bare Ru(0001), reaction Hf(MeCp)2Me(OMe) → Hf(MeCp)2(OMe)* + Me* (Hf(MeCp)2Me(OMe) = methoxo(methyl)bis(methylcyclopentadienyl)hafnium) at a full inhibitor layer of butanal (bound by butanal → C4H7O* + ½ H2; 3.8 per nm²), 1.57 nm² cell / optB88-vdW//r2SCAN+rVV10 (remark: not checked against measurements; a product has no bond to the surface, and might desorb) / ΔE, separated reactants → adsorbed products -0.09 eV
amorphous SiO2 with 4.1 OH per nm², reaction [C5H13O2Si]* + Ru(tmm)(CO)3 → [C5H13O2Si]Ru(tmm)(CO)2* + CO (Ru(tmm)(CO)3 = tricarbonyl(trimethylenemethane)ruthenium) at a full inhibitor layer of trimethoxy(propyl)silane (bound by Si(nPr)(OMe)3 + H* → SiC5H13O2* + CH4O; 2.8 per nm²), less one molecule per cell,, 1.45 nm² cell / ωB97M-V//r2SCAN+rVV10 (remark: not checked against measurements; one patch of a glass that a learned potential made; the slab has a lower form) / ΔE, separated reactants → adsorbed products 0.60 eV / ΔEr for non-interacting reactants going to non-interacting products 0.71 eV
reaction Rh(C2H4)(Cp)* → Rh(C2H4)* + (Cp)* on Rh(111) / RPBE//rev-vdW-DF2 (remark: this method puts whole depositions too far uphill) / ΔEr (each adsorbed species calculated separately) -0.72 eV
the reaction Al(CH3)Br2* → AlBr2* + CH3* on Mo(111) / rev-vdW-DF2 (remark: this method puts whole depositions too far uphill) / ΔEr (each adsorbed species calculated separately) 0.07 eV
reaction BC* → B* + C* on Si-terminated PtSi(011) (axes b < a < c) / rev-vdW-DF2 (remark: not checked against measurements; the surface itself rearranges) / ΔEr (each adsorbed species calculated separately) 1.43 eV
clean W(110), reaction MoCp2H2 → MoH(C5H5)2* + H* (MoCp2H2 = bis(cyclopentadienyl)dihydridomolybdenum) at a full inhibitor layer of (dimethylamino)trimethylsilane (bound by SiMe3(NMe2) → SiC5H14N* + ½ H2; 2.0 per nm²), 1.48 nm² surface unit cell / rev-vdW-DF2//r2SCAN+rVV10 (remark: not checked against measurements; the inhibitors move aside, over an unknown barrier) / ΔE, separated reactants → adsorbed products -0.57 eV
non-crystalline TiO2 with 4.1 surface OH groups per square nanometer, reaction O-H* + TiCl4 → O-TiCl3* + HCl at a full inhibitor layer of butanethiol (bound by BuSH + OH* → C4H9S* + H2O; 2.7 per nm²), 1.46 nm² surface unit cell / ωB97M-V//r2SCAN+rVV10 (remark: not checked against measurements; one patch of a glass that a learned potential made; the separated products may be too high) / ΔEr for non-interacting reactants going to non-interacting products -0.65 eV
Si52N56H16 supercell representing Si-rich amorphous SiN:H with 13 at% H, reaction Si-N + H2O → Si-OH + H-N of one molecule with one Si-N bond, at one 1.73 Å bond picked as typical, with the attacked Si bonded to 1 H, 2 N and 1 Si, and the leaving N to 3 Si at angles of 108° and 127° to the bond / PBE0-D3(BJ) on r2SCAN+rVV10 geometries (remark: the same calculation in r2SCAN+rVV10 missed its lab check on reaction energies; the glass is a bond-switching model; the attacked bond doesn't fully break) / reaction energy relative to the gas-phase molecule and the pristine glass (negative = exothermic) 0.46 eV
the reaction CCH2CHC* + O* → CCHCHC* + OH* on Ir(111) / r2SCAN+rVV10//rev-vdW-DF2 (remark: not checked against measurements) / ΔEr (each adsorbed species calculated separately) 0.06 eV
the reaction Al(C2H5)(acac)* → Al(C2H5)* + acac* on Al/Rh-terminated RhAl(110), acac: acetylacetonate / r2SCAN+rVV10//rev-vdW-DF2 (remark: this method puts whole depositions too far uphill) / ΔEr (each adsorbed species calculated separately) 0.95 eV
organosilicate glass (SiCOH) with one methyl group to each Si (modelled as Si22C22O33H66), reaction Si-CH3 + HF → Si-F + CH4 of one molecule with one Si-CH3 bond, mean over 3 typical bonds / r2SCAN on r2SCAN+rVV10 geometries (remark: the same calculation in r2SCAN+rVV10 missed its lab check on reaction energies; the glass is a bond-switching model) / reaction energy (relative to the gas-phase molecule and pristine glass, by-product in the gas phase, negative if exothermic) -1.72 eV
reaction Al(hfac)I* → Al(hfac)* + I* on Al-terminated θ-CuAl2(001), hfac: hexafluoroacetylacetonate / optB88-vdW//rev-vdW-DF2 (remark: this method puts whole depositions too far uphill) / ΔEr (each adsorbed species calculated separately) 0.80 eV
SiCl2I_ads → SiCl2_ads + I_ads on silicon-terminated NbSi2(10-12) / optB88-vdW//rev-vdW-DF2 (remark: not checked against measurements) / ΔEr (each adsorbed species calculated separately) -0.40 eV
elementary step CH3NH2* → CH3NH* + H* on the N-terminated (10-11) surface of ε-phase TaN / r2SCAN+rVV10//rev-vdW-DF2 (remark: not checked against measurements) / ΔEr (each adsorbed species calculated separately) -1.19 eV
otherwise bare Si(001)-(2×1), reaction AsH* → As* + H* (decomposition of an adsorbed fragment; the group's H moves to a surface Si atom that is two bonds from its site) bridging the two atoms of one dimer (Si and Si), surface cell area 2.36 nm² / r2SCAN+rVV10 (remark: not checked against measurements; its electronic state is in doubt; the path was followed in a higher electronic state) / ΔE_rxn -0.27 eV
decomposition of surface-bound C2H5 to surface-bound CH3 and CH2 on silicon-terminated C54-TiSi2(111) / r2SCAN+rVV10//rev-vdW-DF2 (remark: not checked against measurements) / ΔEr (each adsorbed species calculated separately) 0.28 eV